Computed values

Compound & Symmetry & Theory & Distance to the next valence band [eV] \\
\hline
thortveitite-type Mg2As2O7 & C2/m & r²SCAN & 0.11 \\
orthorhombic Ca$_3$BiSb & Pmmn & r2SCAN+rVV10 & 0.49 \\
tetragonal K$_2$TeI$_2$Cl$_4$ & I4/m & r2SCAN+rVV10 & 0.95 \\
orthorhombic KAlSb$_4$ & Pnma & r2SCAN+rVV10 & 0.00 \\
monoclinic Rb$_2$Li$_2$P$_2$Se$_6$ & C2/m & r2SCAN+rVV10 & 0.22 \\
orthorhombic BaSn$_4$Te$_5$ & Immm & r2SCAN+rVV10 & 0.53 \\
AgN3O4 & No. 61 & r²SCAN & 0.00 \\
triclinic TlAlSn$_2$F$_8$ & P$\bar{1}$ & r²SCAN & 0.87 \\
Na2PdH6 & Fm-3m & r²SCAN & 0.00 \\
hexagonal Ca$_4$CuP$_3$ & P6$_3$/mmc & r²SCAN & 0.00 \\
Tl3HSe2O8 & C2/m & r²SCAN & 0.20 \\
hexagonal KPb$_2$(CO$_3$)$_2$F & P6$_3$/mmc & r2SCAN+rVV10 & 0.00 \\
monoclinic Cs$_2$LaPrSe$_4$ & P2/m & r2SCAN+rVV10 & 0.00 \\
cubic HfOsBe$_4$ & F$\bar{4}$3m & r²SCAN & 1.07 \\
trigonal K$_3$As$_2$Br$_9$ & P$\bar{3}$m1 & r2SCAN+rVV10 & 0.60 \\
triclinic Cs$_2$HgB$_9$Se$_9$ & P$\bar{1}$ & r²SCAN & 0.11 \\
monoclinic La$_2$NICl$_2$ & C2/m & r2SCAN+rVV10 & 0.27 \\
monoclinic FeAs$_4$ & C2/m & r²SCAN & 0.74 \\
Na3HoEr2Te6 & C2/m & r2SCAN+rVV10 & 0.00 \\
monoclinic CsKHgBr$_4$ & P2$_1$/m & r2SCAN+rVV10 & 0.01 \\
triclinic AgHg$_2$NpO$_6$ & P$\bar{1}$ & r2SCAN+rVV10 & 0.81 \\
monoclinic KHgIBr$_2$ & P2$_1$/m & r2SCAN+rVV10 & 0.00 \\
monoclinic K$_2$Re$_3$S$_6$ & C2/c & r²SCAN & 0.03 \\
orthorhombic KMgPO$_4$·H$_2$O & Pmn2$_1$ & r²SCAN & 0.00 \\
K2SrCdBiSb & Pmc21 & r2SCAN+rVV10 & 0.00 \\
monoclinic Rb$_3$AlO$_3$ & C2/m & r²SCAN & 0.00 \\
monoclinic TlHgAs$_3$S$_6$ & P2$_1$/c & r²SCAN & 0.00 \\
trigonal KPbTbBr$_6$ & P$\bar{3}$1c & r2SCAN+rVV10 & 0.00 \\
YNbPd2Sn2 & Pmn21 & r²SCAN & 0.00 \\
FrAsH & C2/m & r2SCAN+rVV10 & 1.87 \\
monoclinic La$_2$Ti$_2$SiO$_9$ & C2/m & r²SCAN & 0.00 \\
monoclinic C$_7$H$_{12}$AlBCl$_6$N$_2$ & P2$_1$ & r2SCAN+rVV10 & 0.00 \\